At the MACE-MPA-0 (machine-learned potential) level, Sc2GaP in Cmcm (+1% biaxial strain in the (001) plane) shows a softest optical mode frequency at q = 0 (negative if unstable) of 79.64 1/cm. According to PET-OMAD-S (machine-learned potential), MoZn3 in Pmm2 has a ΔE_f of 0.12 eV/atom. At the PBEsol level, CsReCl6 in R-3 (remark: without LO-TO splitting) shows an ω_max(Γ) of 373 1/cm. According to r2SCAN+rVV10, Mg2PbSnS4 in Pmm2 has a cell volume per atom of 21.7 A^3/atom. According to optPBE-vdW, TeSe2 in C2/m (+2% uniaxial strain along [001], other dimensions held) has an energy difference ΔE with respect to the unstrained lattice of 2.313 meV per atom and a stress along the uniaxial loading direction (positive for tension) of 1.325 GPa. At the r2SCAN level, Y4LiZn in P4/mmm shows a cell volume per atom of 27.3 A^3/atom. At the HSE06 level, Ag8B3C in Pm-3m shows a calculated E_gap of 0.00 eV. At the HSE06 level, RuAl5 in Pmmm shows a calculated E_gap of 0.00 eV.